DFT results

According to scalar-relativistic CCSD(T), a pair of neutral Al and Ta atoms in vacuum (lowest electronic state found, relative to the separate atoms) (remark: not checked against measurements; lacks spin-orbit coupling, which matters here; less sure, as one determinant describes the pair poorly) has a pair potential V(r) at r = 2 Å of 0.512 eV.